DFT results

CHCHCHCHC adsorbed on Pt(111) by rev-vdW-DF2 => total net Bader charge summed over the adsorbate atoms -0.16 e, ΔWF on adsorption, 1.29 nm² per adsorbate -0.89 eV, maximum harmonic vibrational wavenumber of the adsorbate 3070 1/cm
SiH3Cl adsorbed on Si-terminated Mo3Si(110) precovered with 17.7 F per nm², 1.35 nm² cell by rev-vdW-DF2 (remark: the surface itself rearranges) => total net Bader charge summed over the adsorbate atoms 0.03 e, adsorption-induced work function shift Δφ -0.10 eV, maximum harmonic vibrational wavenumber of the adsorbate 2205 1/cm
SiH(CH₃)₃ on CH₃-precovered Mo(110) (7.1 CH₃/nm²), simulation cell of 1.12 nm² in the surface plane by rev-vdW-DF2 => total net Bader charge summed over the adsorbate atoms -0.02 e, adsorption-induced work function shift Δφ 0.07 eV, maximum harmonic vibrational wavenumber of the adsorbate 3014 1/cm
cyclo-CCCH₂CH₂CCH(O)CH₂CH₂_ads at the Ir(100) surface by rev-vdW-DF2 => total net Bader charge summed over the adsorbate atoms -0.86 e, ΔWF on adsorption, 1.19 nm² per adsorbate -1.17 eV, maximum harmonic vibrational wavenumber of the adsorbate 2992 1/cm
CH4 adsorbed on Si-terminated IrSi(011) (axes b < a < c) precovered with 8.9 CH3 per nm², simulation cell of 1.57 nm² in the surface plane by rev-vdW-DF2 (remark: the layer rearranges into a lower form than its reference) => total net Bader charge summed over the adsorbate atoms 0.00 e, adsorption-induced work function shift Δφ -0.01 eV, maximum harmonic vibrational wavenumber of the adsorbate 3060 1/cm
CH₃N(CH₂)CH₂ on the Al-terminated (101̄1) surface of Ni₂Al₃ by rev-vdW-DF2 => total net Bader charge summed over the adsorbate atoms -1.53 e, ΔWF on adsorption, 1.21 nm² per adsorbate -0.36 eV, maximum harmonic vibrational wavenumber of the adsorbate 3013 1/cm
CHOH adsorbed on Rh(211) precovered with 1.7 (MeCp) per nm², 1.78 nm² cell by rev-vdW-DF2 (remark: the layer has a lower arrangement that the search missed) => total net Bader charge summed over the adsorbate atoms -0.15 e, adsorption-induced work function shift Δφ 0.03 eV, maximum harmonic vibrational wavenumber of the adsorbate 3168 1/cm
Al(N(CH3)2)3 adsorbed on Al-terminated θ-CuAl2(001) precovered with 21.9 Cu per nm², 1.83 nm² cell by rev-vdW-DF2 (remark: the surface itself rearranges; the layer has a lower arrangement that the search missed; the layer is metastable) => total net Bader charge summed over the adsorbate atoms 0.12 e, adsorption-induced work function shift Δφ -0.79 eV, maximum harmonic vibrational wavenumber of the adsorbate 3086 1/cm
atomic H adsorbed on Al/Ni-terminated NiAl(110) precovered with 1.2 iPr-dad per nm², 1.64 nm² cell, iPr-dad: 1,4-diisopropyl-1,4-diazabutadiene by rev-vdW-DF2 => total net Bader charge summed over the adsorbate atoms -0.41 e, adsorption-induced work function shift Δφ -0.01 eV, maximum harmonic vibrational wavenumber of the adsorbate 1089 1/cm
H₂ adsorbed on fluorinated bixbyite In₂O₃(111) with 3.4 bridging F per nm², not dissociated, surface concentration 0.56E14 cm-2 by r²SCAN+rVV10 => q_ads (Bader, net) 0.01 e, adsorption-induced vacuum level shift -0.06 eV
COH(ads) on RuAl(110) with Al/Ru termination by rev-vdW-DF2 => total net Bader charge summed over the adsorbate atoms -0.52 e, ΔWF on adsorption, 1.01 nm² per adsorbate -0.24 eV, maximum harmonic vibrational wavenumber of the adsorbate 3493 1/cm
Ni(CO)₄ on N(CH₃)₂-covered, Si-terminated NiSi₂(111) (N(CH₃)₂ coverage 2.6 nm⁻²), simulation cell of 1.15 nm² in the surface plane by rev-vdW-DF2 (remark: an adsorbed state may be short-lived) => total net Bader charge summed over the adsorbate atoms -0.06 e, adsorption-induced work function shift Δφ 0.15 eV, maximum harmonic vibrational wavenumber of the adsorbate 2095 1/cm
adsorbed O atom on C₂H₅-precovered Ru(0001), C₂H₅ precoverage 4.9 × 10¹⁴ cm⁻², simulation cell of 1.02 nm² in the surface plane by rev-vdW-DF2 (remark: the layer has a lower arrangement that the search missed; the search may have missed a lower arrangement of the layer) => total net Bader charge summed over the adsorbate atoms -0.87 e, adsorption-induced work function shift Δφ 0.12 eV, maximum harmonic vibrational wavenumber of the adsorbate 487 1/cm
SiH₃Cl on CO-covered, Si-terminated CoSi₂(111) (CO coverage 3.6 nm⁻²), simulation cell of 1.12 nm² in the surface plane by rev-vdW-DF2 => total net Bader charge summed over the adsorbate atoms 0.00 e, adsorption-induced work function shift Δφ -0.27 eV, maximum harmonic vibrational wavenumber of the adsorbate 2201 1/cm
SiH₂I₂ on CH₃O-covered, Si-terminated NbSi₂(101̄2) (CH₃O coverage 7.8 nm⁻²), simulation cell of 1.53 nm² in the surface plane by rev-vdW-DF2 (remark: the surface itself rearranges; it may split as it lands) => total net Bader charge summed over the adsorbate atoms -0.01 e, adsorption-induced work function shift Δφ 0.14 eV, maximum harmonic vibrational wavenumber of the adsorbate 2188 1/cm
C₂H₆ on the clean wurtzite ZnO(101̄0) surface, not dissociated, surface concentration 0.75E14 cm-2 by r²SCAN+rVV10 => q_ads (Bader, net) 0.03 e, adsorption-induced vacuum level shift -0.33 eV